* trigonal Ga2NAs [P3m1], (11-20) face, 7.3 Å thin film: MACE-MPA-0 (machine-learned potential) surface energy 0.25 J/m2
* trigonal AuCuSn2 [P-3m1], (11-20) face, 4.2 Å thin film: PBE (remark: doubtful: it includes the strain energy of another functional's geometry) surface energy 0.61 J/m2
* orthorhombic CsBaI3 [Pnma], (001) face, 10.1 Å thin film: PBEsol surface energy 0.14 J/m2
* B2 BeCo, (110) face, 3.6 Å thin film: PBEsol surface energy 3.00 J/m2